the gas-phase oxidative addition Rh(EtCp) + HBr → RhH(EtCp)Br was studied in ωB97X-D3(BJ), where its Hirshfeld charge on the Rh in the first reactant equals 0.23 e, its Br-H distance (reacting bond in the second reactant) equals 1.42 Å, its Br-H Mayer bond order (reacting bond in the second reactant) equals 0.99 and its Hirshfeld charge on the Br in the second reactant equals -0.10 e.